First-principles data

Within r2SCAN with HSE06's shift, In$_{19.8}$Sn$_{11.4}$Si$_{5.5}$O$_{63.4}$ glass (remark: a learned potential made the glass) is found to have a RI at 633 nm of 2.002.
Within r2SCAN+rVV10, GeSiS glass (atomic ratio Ge:Si:S = 25:39:36) (remark: a learned potential made the glass; this method failed its lab check; its conductivities tend to be low) is found to have an Allen-Feldman thermal conductivity at 600 K of 0.333 W/m-K.
Zn$_{27.1}$Sn$_{15.3}$O$_{57.6}$ glass was studied in r2SCAN+rVV10 (remark: a learned potential made the glass), where its dielectric constant (electronic part) equals 4.36 and its static dielectric constant equals 15.8.
Within r2SCAN meta-GGA, glassy WZrTiSi (atomic ratio W:Zr:Ti:Si = 61:13:9:17) (remark: a learned potential made the glass) is found to have a mass per unit volume of 13.3 g/cc.